First-principles data

WHfO₅ [I4mm, No. 107]; r²SCAN; lattice constant a 5.288 Å; lattice constant c 9.598 Å; density 5.473 g/cm³; mean distance to the nearest neighbour 1.867 Å
ordered InTe₀.₅Se₀.₅, nanosheet; HSE06@PBE (remark: doubtful); ionization energy 5.8 eV
rhombohedral Cr₂Se₃, ε_biax = +2.4% in the (0001) plane, all other strains zero; r²SCAN; calculated band gap 0.0 eV
Ge₅Si [Imm2, No. 44]; Tersoff (force field); lowest optical phonon at the zone centre (negative if imaginary) 134.1 cm⁻¹